Within DFT (PBEsol), CdCo3O4 (R-3m, rhombohedral) (remark: not the ground state) is found to have a density of 7.359 g/cc, a ⟨dNN⟩ of 2.125 Å, an a of 3.101 Å, a c of 28.71 Å and a mean bond length between the Co site and its 6 nearest neighbours of 2.100 Å.
V3GaO6 (R3) was studied in DFT (r2SCAN), where its D(E) averaged from about 0.2 eV below to about 0.2 eV above EF equals 0.341 states/eV per atom, its spin polarization near the Fermi level equals 100 % and its maximum local spin moment equals 1.667 μ_B.